| Crystal | System | Method | Remark | Work function change upon coating (vacuum level shift, no band bending) [eV] |
|---|---|---|---|---|
| bare (101)-oriented anatase TiO2 substrate | ordered monolayer of the carboxylic acid C9H18O2 (R-COOH → RCOO* + H*, R = octyl, H* on a surface anion), 5.17 molecules/nm², 2 per cell | rev-vdW-DF2 | this kind of calculation missed its lab check; such changes were mostly too negative | -0.84 |